Computed values

diamond cubic Si in Fd-3m, Al on Si's site next to interstitial C, charge 0, spin 1/2, about C2v symmetry, nucleus: Si with 4 Si at 2.36 to 2.37 Å, 4.95 Å from the atom with the most spin, mean of 4 alike by r²SCAN on HSE06 geometries (remark: the isotropic part lacks core polarization) → A_iso(²⁹Si) -5.47 MHz, silicon-29 dipolar hyperfine coupling constant (A∥ − A_iso)/2 -0.25 MHz
4H-carborundum, Ti incorporated on the Si sublattice, 4H polytype, charge -1, spin 1/2, on the quasi-cubic site of Si, about C1 symmetry, nucleus: Si with 4 C at 1.84 to 1.90 Å, 3.18 Å from the atom with the most spin, the higher in isotropic coupling's size of 2 such by r²SCAN on HSE06 geometries (remark: not fully relaxed; sensitive to the k-mesh; rough, as it's sensitive to the k-mesh; the isotropic part lacks core polarization) → A_iso(²⁹Si) -44.2 MHz, silicon-29 dipolar hyperfine coupling constant (A∥ − A_iso)/2 -1.71 MHz
α-quartz SiO2 in P3221, interstitial O, charge +1, spin 1/2, about C1 symmetry, nucleus: Si with 4 O at 1.60 to 1.64 Å, 3.92 Å from the atom with the most spin by r²SCAN on HSE06 geometries (remark: the isotropic part lacks core polarization) → A_iso(²⁹Si) 0.90 MHz, silicon-29 dipolar hyperfine coupling constant (A∥ − A_iso)/2 -0.28 MHz
disilicon dinitride oxide in Cmc21, pair made of a Si vacancy and F incorporated on the O sublattice, charge -2, spin 1/2, about C1 symmetry, nucleus: Si with 1 O at 1.63 Å and 3 N at 1.68 to 1.76 Å, 1.68 Å from the atom with the most spin, mean of 2 alike by HSE06 (remark: the isotropic part lacks core polarization) → A_iso(²⁹Si) 31.9 MHz, silicon-29 dipolar hyperfine coupling constant (A∥ − A_iso)/2 -2.47 MHz